Simulation summary

Ta2GaC [R-3m] / SevenNet-0 (machine-learned potential) / mean atomic volume: 14.6 Å³ per atom
rhombohedral CsKInBi [R3m, No. 160], at 1.5 GPa / HSE06 hybrid DFT / mean atomic volume: 40.4 Å³ per atom
orthorhombic La2OsRhSi4 [Amm2, No. 38] / GGA-PBEsol / mean atomic volume: 18.7 Å³ per atom
rhombohedral RuCo2CuAl4 [R-3m, No. 166] / r²SCAN-L / mean atomic volume: 12.3 Å³ per atom